With ωB97X-D3(BJ), we obtain for the gas-phase silylation Ta(CH3O)5 + SiH4 → Ta(CH3O)4(SiH3) + CH3OH a first reactant's reacting Ta–O bond length of 1.92 Å, a Mayer bond order of the reacting Ta-O bond in the first reactant of 1.05, an atomic charge of Ta in the first reactant from Hirshfeld population analysis of 0.87 e, a length of the reacting H–Si bond in the second reactant of 1.48 Å and a Mayer bond index for the H-Si bond that reacts in the second reactant of 0.96.